Computed values

Within LDA+SOC, ZrAs [Fm-3m] is found to have a density of electronic states g(E) within roughly 0.2 eV on either side of the Fermi level of 0.515 states/eV per atom and an average Fermi velocity of 7.202 10⁵ m/s.

NiCoPd2O4 [C2/m] was studied in r2SCAN, where its density of electronic states g(E) within roughly 0.2 eV on either side of the Fermi level equals 0.354 states/eV per atom, its near-EF spin polarization equals 71.47 % and its largest local magnetic moment (spin contribution) equals 1.095 μB.

Within PBE, SnAlCu3Ag3 [Pm] is found to have a density of electronic states g(E) within roughly 0.2 eV on either side of the Fermi level of 0.289 states/eV per atom.

Within PBE+D3(BJ), SbVCl4I4 [Pmmm] is found to have a density of electronic states g(E) within roughly 0.2 eV on either side of the Fermi level of 0.386 states/eV per atom, a near-EF spin polarization of 34.44 % and a largest local magnetic moment (spin contribution) of 1.046 μB.

Within PBEsol, C11b AlCr2 is found to have a density of electronic states g(E) within roughly 0.2 eV on either side of the Fermi level of 0.849 states/eV per atom and an average Fermi velocity of 2.719 10⁵ m/s.

IrMoO5 [Amm2] (+2.4% biaxial strain in the (001) plane, other dimensions held) was studied in rSCAN, where its density of electronic states g(E) within roughly 0.2 eV on either side of the Fermi level equals 0.278 states/eV per atom.

Ti3Co3Ge2Si [P-6] was studied in rSCAN, where its density of electronic states g(E) within roughly 0.2 eV on either side of the Fermi level equals 0.702 states/eV per atom.

FeTi [Pm-3m] was studied in LAK (remark: doubtful), where its density of electronic states g(E) within roughly 0.2 eV on either side of the Fermi level equals 0.174 states/eV per atom.

Within PBE+D3(BJ), V2S2SeTe [P3m1] (constrained to the Mo2S2SeTe lattice) is found to have a density of electronic states g(E) within roughly 0.2 eV on either side of the Fermi level of 0.579 states/eV per atom, a near-EF spin polarization of -53.06 % and a largest local magnetic moment (spin contribution) of 0.874 μB.

Within PBE, hexagonal tungsten monocarbide (constrained to the WN lattice) is found to have a density of electronic states g(E) within roughly 0.2 eV on either side of the Fermi level of 0.128 states/eV per atom.

Within r2SCAN, Ni3IrSi4 [Pm] is found to have a density of electronic states g(E) within roughly 0.2 eV on either side of the Fermi level of 0.253 states/eV per atom.

AgInSn [Imm2] was studied in BLYP, where its density of electronic states g(E) within roughly 0.2 eV on either side of the Fermi level equals 0.407 states/eV per atom, its average Fermi velocity equals 10.56 10⁵ m/s, its direction-averaged Drude plasma frequency equals 8.517 eV and its orientation-averaged ρλ product equals 8.966 10⁻¹⁶ Ω m².

Al2CuTi [P4/mmm] was studied in PBEsol, where its density of electronic states g(E) within roughly 0.2 eV on either side of the Fermi level equals 0.453 states/eV per atom, its average Fermi velocity equals 4.594 10⁵ m/s, its direction-averaged Drude plasma frequency equals 4.525 eV, its ħω_p,ab equals 4.213 eV, its ωp ∥ c equals 5.090 eV and its orientation-averaged ρλ product equals 13.12 10⁻¹⁶ Ω m².

Within LDA, CdPbTe2 [R-3m] (-1.5% biaxial strain parallel to (0001)) is found to have a density of electronic states g(E) within roughly 0.2 eV on either side of the Fermi level of 0.158 states/eV per atom, an average Fermi velocity of 5.367 10⁵ m/s, a strain energy Es of 3.280 meV per atom and a half-trace of the in-plane stress tensor (compression negative) of -1.135 GPa.

YNi2B2C [I4/mmm] was studied in r2SCAN, where its density of electronic states g(E) within roughly 0.2 eV on either side of the Fermi level equals 0.492 states/eV per atom.

Within r2SCAN, PbSb [P4/mmm] (remark: doubtful) is found to have a density of electronic states g(E) within roughly 0.2 eV on either side of the Fermi level of 0.601 states/eV per atom and an average Fermi velocity of 11.36 10⁵ m/s.

copper(II) sulphide [P4_2/mmc] was studied in PW91, where its density of electronic states g(E) within roughly 0.2 eV on either side of the Fermi level equals 0.390 states/eV per atom and its average Fermi velocity equals 6.233 10⁵ m/s.

CoFe3B4 [Pm] was studied in TPSS, where its density of electronic states g(E) within roughly 0.2 eV on either side of the Fermi level equals 0.632 states/eV per atom, its near-EF spin polarization equals -56.12 % and its largest local magnetic moment (spin contribution) equals 1.492 μB.

Within PBE, Sn2NiCu3Ag2 [Pm] (uniaxial [010] strain of -4.5%) is found to have a density of electronic states g(E) within roughly 0.2 eV on either side of the Fermi level of 0.391 states/eV per atom, a strain energy Es of 7.574 meV per atom and a uniaxial stress σ (positive in tension) of -3.444 GPa.

CuHg3 [Pm-3m] was studied in PBE, where its density of electronic states g(E) within roughly 0.2 eV on either side of the Fermi level equals 0.337 states/eV per atom and its average Fermi velocity equals 10.94 10⁵ m/s.

Within PBE, titanium monoarsenide [F-43m] is found to have a density of electronic states g(E) within roughly 0.2 eV on either side of the Fermi level of 1.066 states/eV per atom, an average Fermi velocity of 2.668 10⁵ m/s and an energy difference ΔE with respect to the P63/mmc phase of 642.4 meV per atom.

TiMoS2Se2 [P3m1] (on the lattice of WMoS2Se2) was studied in vdW-DF-cx, where its density of electronic states g(E) within roughly 0.2 eV on either side of the Fermi level equals 0.260 states/eV per atom.

Ni2Mn [I4/mmm] was studied in PBE, where its density of electronic states g(E) within roughly 0.2 eV on either side of the Fermi level equals 0.975 states/eV per atom, its average Fermi velocity equals 2.941 10⁵ m/s, its near-EF spin polarization equals -4.90 % and its largest local magnetic moment (spin contribution) equals 3.332 μB.

Within LDA, TiAgCoAl [Pmmm] (on the lattice of TiRhCoAl) is found to have a density of electronic states g(E) within roughly 0.2 eV on either side of the Fermi level of 0.882 states/eV per atom, an average Fermi velocity of 3.112 10⁵ m/s and a largest local magnetic moment (spin contribution) of 0.001 μB.